When Cs4(HSeO4)(HSO4)3 (P1) is calculated with r2SCAN, the splitting of the top two valence bands is 0.01 eV. When GaAlAsP (R3m) is calculated with r2SCAN, the splitting of the top two valence bands is 0.00 eV. When Ag2GaAlS4 (I-4) is calculated with r2SCAN, the splitting of the top two valence bands is 0.22 eV. We ran r2SCAN+rVV10 on PbSmInBr6 (P-31c) and found that its splitting of the top two valence bands is 0.00 eV. We ran r2SCAN+rVV10 on BiNbF10 (P-1) and found that its splitting of the top two valence bands is 0.03 eV. When SrSmCuTe3 (Cmcm) is calculated with r2SCAN+rVV10, the splitting of the top two valence bands is 0.00 eV. We ran r2SCAN+rVV10 on C12H16K2MgN12O16 (C2/m) and found that its splitting of the top two valence bands is 0.03 eV. We ran r2SCAN on M-dysprosium orthotantalate and found that its splitting of the top two valence bands is 0.19 eV.